1. magnesium nickel phosphide (Mg2NiP2) in P63/mmc: r2SCAN+rVV10 atomic volume 15.4 A^3/atom
2. CaY2NiO5 in Pnma: r2SCAN+U atomic volume 13.3 A^3/atom
3. indium niobium oxide (InNb3O6) in P21: r2SCAN atomic volume 13.6 A^3/atom
4. magnesium scandium selenide (Mg2Sc2Se5) in C2/m: r2SCAN+rVV10 atomic volume 22.5 A^3/atom
5. K2ReCl2F4 in P21/m: r2SCAN atomic volume 25.7 A^3/atom
6. Rh3SbTe5 in Pnma: r2SCAN+rVV10 atomic volume 23.7 A^3/atom
7. vanadium nickel antimonide (V3NiSb5) in Pmma: r2SCAN+rVV10 atomic volume 21.1 A^3/atom
8. lanthanum copper oxide (La4Cu4O9) in Pm: r2SCAN+U atomic volume 17.1 A^3/atom